Simulation summary

r2SCAN meta-GGA gives VInO₄ in #30 an electron mass (along c) of 2.5 m_e, an electron mass (along b) of 2.7 m_e and an electron mass (along a) of 4.4 m_e.

r²SCAN+U gives SrBi3Fe3TiO12 in R3 an elastic constant (C11) of 246 GPa, an elastic constant (C12) of 117 GPa, an elastic constant (C13) of 50.8 GPa, an elastic constant (C33) of 167 GPa, an elastic constant (C44) of 42.3 GPa and an elastic constant (C14) of -21.9 GPa.

r2SCAN meta-GGA predicts that Cu7P12S9Br7 in P63mc has an energy of formation of -0.33 eV per atom.

r²SCAN+rVV10 shifted to the HSE06 gap predicts that SnNdCsS₄ in #11 has a refractive index at 589 nm (at 35° from c) of 2.25, a refractive index at 589 nm (along b) of 2.28 and a refractive index at 589 nm (at 17° from a) of 2.37.

r²SCAN+rVV10 predicts that Cs2PbAs2S6 in P-3m1 has a calculated band gap of 0.00 eV.

r2SCAN meta-GGA gives LiKCN₂ in #13 an electrons per atom (filled shells, K 3p) of 6.0, a band centre from the valence band top (filled shells, K 3p) of -13.44 eV, an electrons per atom (filled shells, C 2p) of 2.0, a band centre from the valence band top (filled shells, C 2p) of -4.83 eV, an electrons per atom (filled shells, N 2p) of 4.1 and a band centre from the valence band top (filled shells, N 2p) of -2.95 eV.

r2SCAN meta-GGA predicts that SrRh4Si3 in P4/mmm has a states at the Fermi level of 0.34 per eV per atom.

r2SCAN meta-GGA gives Pt₃CoSc₄ in #47 a calculated band gap with spin-orbit coupling of 0.00 eV.